First-principles data

Crystal	Symmetry	System	Theory	Remark	Result
amorphous TiO2	-	reaction Ti-O + CH3OH → Ti-OCH3 + H-O of one molecule with one Ti-O bond, at one 1.97 Å bond picked as typical, with the attacked Ti bonded to 6 O, and the leaving O to 3 Ti at angles of 102° and 145° to the bond	r²SCAN on r²SCAN+rVV10 geometries	barely checked against measurements; a learned potential made the glass; other bonds change too; probably about 0.2 eV too low, to judge by coupled cluster on molecules; the search is unsure in glasses with a metal; the attacked bond doesn't fully break	TS energy (relative to the isolated molecule and bare glass) 3.84 eV
aqueous cleavage of the Si-O bond of Si-OH at a corner of the cage Si4O6, whose other corners bear H (a cluster model of SiO2) by HF2⁻	-	3 further explicit waters, etchant at 1 mol/L, associative path	LC-ωPBE-D3(BJ)/SMD//B3LYP-D4	this method missed its lab check	relative Gibbs energy of TS1 (Si-F formation, 25 °C, separated reactants taken as zero) 37.4 kJ/mol; relative Gibbs energy of TS2 at 25 °C (forming Si–F bond, 3 H transfers, separated reactants = 0) 35.3 kJ/mol; relative free energy at 25 °C of the adduct formed as the second intermediate, with the sum of the isolated reactants set to zero -19.0 kJ/mol; ΔG(separated reactants → Si-O cleavage TS3) at 25 °C 12.7 kJ/mol
oxygen vacancy near the interface of germanium (110) with GeO2	-	5.2 Å into the amorphous GeO2 from interface 1, at a site bonded to 2 Ge	DFT-HSE06	one site in one model; one charge is only metastable; this method missed its lab check; includes rebonding	1D configuration coordinate offset ΔQ, charge states +2/0 27.0 amu^½ Å
a-InZnO (In:Zn = 2:1)	-	O atom (bonded to 3 In and 1 Zn; 3.60 Å from the defect) at interstitial H (charge +1; as a hydroxyl; nearest metals Zn at 2.5 Å, In at 2.6 Å, In at 2.7 Å, In at 3.1 Å and Zn at 3.1 Å)	DFT-r2SCAN	such values missed their lab check; a learned potential made the glass; includes a lasting rearrangement of the glass	NQCC C_Q for ¹⁷O 2.41 MHz; asymmetry η_Q of the quadrupole coupling tensor 0.27
hydroxylated monoclinic-phase ZrO2 (-111), bridging OH density 4.5 per nm²	-	ordered monolayer of the aminosilane C8H21NSi (O-H* + R-SiMe2(NMe2) → O-SiMe2R* + HNMe2, R = butyl), 2.25 molecules per nm², 1 per cell	BEEF-vdW on rev-vdW-DF2 geometries	this kind of calculation missed its lab check; such changes were mostly too negative; includes a rearrangement of the surface	work function change upon coating (vacuum level shift, no band bending) 0.15 eV
HfSi	Pnma	N_i–V_Hf complex	RPBE + defect scattering theory	not checked against measurements; only the initial slope, as a whole at.% may add far less; spin-orbit coupling would change it	orientationally averaged specific residual resistivity (dilute limit) 121 μΩ cm per at.%
SiO2(101) (α-cristobalite, 4.9 single silanols/nm²)	-	band of the Si-H stretch of SiH2 bonded to N and O (2 modes per cell) at the reacting site after the step O-SiMe3* + SiH2(NEt2)2 → O-SiH2(NEt2)* + SiMe3(NEt2) (earlier: SiMe3(NMe2) binds at O-H and loses NMe2 as HNMe2), 1.6 nm² cell	r²SCAN+rVV10	such values missed their lab check in r2SCAN+rVV10; the product may have lower forms	position of the band's lowest-lying mode in the harmonic approximation 2214 cm⁻¹; harmonic vibrational frequency of the band's highest mode 2233 cm⁻¹; harmonic infrared absorption frequency for surface-normal polarisation 2214 cm⁻¹; harmonic frequency for in-plane polarization 2223 cm⁻¹
amorphous Ga2O3	-	Ga atom (neighbours O at 1.85, 1.87, 1.87 and 1.90 Å; nearest metal Ga at 2.97 Å; 2.41 Å from the defect) at interstitial H (charge +1; as a hydroxyl; nearest metals Ga at 2.4 Å, Ga at 2.7 Å, Ga at 3.1 Å, Ga at 3.3 Å and Ga at 3.3 Å)	HSE06 on r²SCAN geometries	such values missed their lab check; a learned potential made the glass	⁷¹Ga NMR quadrupolar coupling parameter C_Q 6.0 MHz; asymmetry η_Q of the quadrupole coupling tensor 0.37
amorphous In-Ga-Zn-O (In:Ga:Zn = 1:4:1)	-	O atom (bonded to 2 Ga; to 3 Ga without the defect; 2.44 Å from the defect) at an O vacancy holding one H (charge -1; as H on metal; the missing O was bonded to 3 Ga and 1 Zn; nearest metals Ga at 1.5 Å, Ga at 1.8 Å, Zn at 2.2 Å, Ga at 2.4 Å and Zn at 3.4 Å)	DFT-r2SCAN	such values missed their lab check; a learned potential made the glass; it may ionize in a larger cell; metals trap two of the electrons, and in HSE06 such forms are almost never as stable as charge +1	NQCC C_Q for ¹⁷O -6.62 MHz; asymmetry η_Q of the quadrupole coupling tensor 0.56
amorphous SiOCN with 11% H (modelled as Si40O40N18C10H14)	-	reaction Si-C + HCl → Si-Cl + H-C of one molecule with one Si-C bond, at one 1.88 Å bond picked as typical, with the attacked Si bonded to 2 O, 1 N and 1 C, and the leaving C to 4 Si at angles of 105°, 111° and 122° to the bond	r²SCAN on r²SCAN+rVV10 geometries	not checked against measurements; the glass is a bond-switching model	energy of the pre-reaction complex relative to the gas-phase molecule and the bare glass -0.20 eV
the gas-phase dissociative ionization e⁻ + SiF3(hmds) → SiF2(hmds) + F⁺ + 2 e⁻	-	hmds: bis(trimethylsilyl)amido	B2GP-PLYP-D3(BJ)//ωB97X-D3(BJ)	not checked against measurements	0 K thermochemical threshold energy 24.36 eV
one zirconium atom incorporated on the cobalt sublattice of CoSi at 0.1 Å below the Co/Si-terminated (100) face	-	-	rev-vdW-DF2	this method missed its lab check on pure metals	E_seg (vs. equivalent site 4.3 Å deep, negative when this site is preferred) -2.62 eV
Al7BN8	Cm	Re on Al's site, an ordered alloy, on the 4b site with 4 N neighbours at a mean 1.90 Å	DD-RSH-CAM	spin-orbit coupling matters here, and is left out; less sure for a partly filled d or f shell	(0/+) donor level above the valence band 3.61 eV; (0/+) donor level below the conduction band 2.28 eV; (−/0) acceptor level above the valence band 3.89 eV; (−/0) acceptor level below the conduction band 2.00 eV; (2−/−) double acceptor level above the valence band 4.88 eV; (2−/−) double acceptor level below the conduction band 1.02 eV
4H-SiC (space group P6₃mc) in which Ti replaces 6.25% of the C atoms (3.0×10²¹ cm⁻³)	-	periodic array of neutral dopants, site beside 4 Si (quasi-cubic), at the undoped r2SCAN lattice, site symmetry m, no spin-orbit coupling	HSE06 on r²SCAN geometries	not checked against measurements; the structure may be peculiar to so small a cell; the conduction band edge is ill-defined	ΔE of the fourth-lowest split CBM level relative to the undoped CBM 0.720 eV; weight in the spectral function of the fourth-lowest split conduction-band-edge level 7 %; shift on doping of the fifth-lowest level into which the conduction band edge splits 0.806 eV; spectral weight of the fifth-lowest level into which the conduction band edge splits 8 %
underdense amorphous InGaZnO4 of density 5.53 g/cm³	-	Ga atom (neighbours O at 1.81, 1.84, 1.87 and 1.90 Å; nearest metal Zn at 3.18 Å; 4.14 Å from the defect) at an O vacancy holding one H (charge 0; as H on metal; the missing O was bonded to 4 In; nearest metals In at 2.2 Å, In at 2.3 Å, In at 2.6 Å, In at 2.7 Å and Ga at 3.6 Å)	HSE06 on r²SCAN geometries	not checked against measurements; a learned potential made the glass; this method's Ga and In couplings were 30 to 70% too small in two measured radicals; the isotropic part lacks core polarization; this form is never the stable one in HSE06	⁶⁹Ga isotropic hyperfine coupling constant 75.8 MHz; ⁶⁹Ga principal hyperfine coupling (smallest in magnitude) 72.0 MHz; principal ⁶⁹Ga hyperfine coupling constant of intermediate magnitude 72.3 MHz; largest-magnitude principal value of the ⁶⁹Ga hyperfine tensor 83.2 MHz
Al2O3/In0.5Ga0.5As(001) stack (As-terminated substrate)	-	Al atom (bonded to 1 F at 1.70 Å and 4 O at 1.82 to 2.03 Å; bonded to the added F; 2.3 Å into the amorphous Al2O3 from the interface) at an As dangling bond (backed by one As, one Ga and one In) with added F (charge -2; at the interface) in a stack	DFT-HSE06	one small model of the interface; the alloy is an ordered stand-in; the passivant doesn't stay bonded at the defect; the defect has rebonded away from its first site	IAO atomic charge of aluminum in the electronic ground state 1.37 e
pristine Cu(111)	-	C atom (bonded to O and Ru, and to Cu of the surface; one of 2 alike) of intact adsorbed tricarbonyl(1,3-cyclohexadiene)ruthenium, coverage 1.14 per nm²	r²SCAN+rVV10	partly dissociated, with a bond stretched by over 18%; at best metastable, as a reacted form is lower	Δz above the uppermost heavy atom of the adsorbate-free surface 2.3 angstrom
amorphous In-Ga-Zn-O (In:Ga:Zn = 4:1:1)	-	In atom (bonded to 5 O; 2.96 Å from the defect) at an O vacancy holding one H (charge +1; as H on metal; the missing O was bonded to 3 In; nearest metals In at 2.1 Å, In at 2.2 Å, In at 2.2 Å, In at 3.0 Å and In at 3.5 Å)	HSE06 on r²SCAN geometries	such values missed their lab check, which had only other elements; a learned potential made the glass	indium-115 quadrupolar coupling C_Q -175 MHz
AlN	-	Ga_Al–Li_Al complex, charge +1, spin 3/2, about Cs symmetry, nucleus: Al with 4 N at 1.87 to 1.90 Å, 1.9 Å from the atom with the most spin, mean of 2 alike	PBEsol on HSE06 geometries	the isotropic part lacks core polarization	isotropic component of the aluminum-27 hyperfine interaction -7.15 MHz; b(²⁷Al) = (A_∥ − A_iso)/2 0.38 MHz
aqueous conversion of [Ge(C2H4O2)(OH)(H2O)]⁺ (distorted trigonal pyramidal, singlet, ligand bound by 1 carboxyl O, protonated at carboxyl O) to [Ge(C2H3O2)(H2O)2]⁺ (trigonal pyramidal, singlet, ligand bound by 1 carboxyl O)	-	balanced by liquid water; ligand, in any protonation state: acetate	LC-ωPBE-D3(BJ)/SMD//B3LYP-D4 with no outer waters	not checked against measurements	standard Gibbs energy change at 25 °C 11.1 kJ/mol
a bilayer of GaSe-type Ga2SSe (S-Ga-Ga-Se from the bottom) midway between AbbA BccB and AbbA CaaC stacking	-	sites lettered from the bottom, anions in capitals	HSE06-D3(BJ) on r²SCAN+rVV10 geometries	not checked against measurements; sensitive to the layer spacing, which this method didn't relax	E − E(AbbA BccB) 20.34 meV per unit cell
OH⁻ attack, with N(CH3)4⁺ present, on the B-O bond of the BSG cluster B(OH)F-OSi(OH)3 in water	-	3 further explicit waters, etchant at 1 mol/L, its parts already together, an alternative to the lowest path found, associative path	ωB97M-V/SMD//B3LYP-D4	this method missed its lab check	Gibbs free energy barrier at 25 °C (largest rise from the reactants or any preceding minimum) 68.8 kJ/mol
CdTe	-	Re_Cd, net spin 1 μB at charge +2 and 0 μB at charge +1	DD-r²SCAN	such values missed their lab check	vertical emission energy for radiative capture of an electron by the defect in charge state +2 1.18 eV; optical ionization energy (vertical) for electron detrapping from charge +1 1.54 eV; vertical photoluminescence energy for hole capture at charge +1 0.26 eV; optical ionization energy (vertical) for hole detrapping from charge +2 0.62 eV
Ge	Fd-3m	Fe dopant on the Ge lattice site at the Shockley partial with 90° between its line and Burgers vector, Burgers vector 1/6⟨112⟩, line along ⟨110⟩, glide plane (111), core structure: glide set, with the double-period reconstruction, one defect per 16.1 Å of line	DFT-r2SCAN	-	distance between iron and its closest atom in the bulk, charge -1 2.41 angstrom; Lowdin charge of Fe, bulk defect in charge state -1 1.01 e; Hirshfeld magnetic moment of Fe in the bulk in charge state -1 3.52 μB